DD-RSH-CAM run on wurtzite AlN in P6_3mc, Ru dopant on an Al site (Ru_Al) (remark: less sure for a partly filled d or f shell) finished: transition level ε(3+/2+) measured from the VBM = 0.41 eV, transition level ε(3+/2+) measured down from the CBM = 5.98 eV, transition level ε(2+/+) measured from the VBM = 1.25 eV, transition level ε(2+/+) measured down from the CBM = 5.15 eV, transition level ε(+/0) measured from the VBM = 3.23 eV, transition level ε(+/0) measured down from the CBM = 3.17 eV